Computed values

r2SCAN predicts that Pd5AlSb in P4/mmm has a real part of the dielectric function at 633 nm of -15 and an absorptive part ε2 of the complex permittivity for 633 nm light of 29.

r2SCAN predicts that La2Cu6P5 in #139 has a real part of the dielectric function at 633 nm of 1.4 and an absorptive part ε2 of the complex permittivity for 633 nm light of 8.9.

r2SCAN gives Ta4Mn3Ru in #47 a real part of the dielectric function at 633 nm of 20 and an absorptive part ε2 of the complex permittivity for 633 nm light of 31.

r2SCAN predicts that Zr3NiPt2Ga2Al in #38 has a real part of the dielectric function at 633 nm of 3.1 and an absorptive part ε2 of the complex permittivity for 633 nm light of 28.